Calculated properties

PET-MAD-S 1.6 (machine-learned potential) gives AgHg$_{2}$InS$_{4}$ [I-42m, #121] an E$_{f}$ of -0.41 eV/atom.
HSE gives SrZn$_{2}$AlSi [Imm2, #44] an E$_{f}$ of -0.32 eV/atom.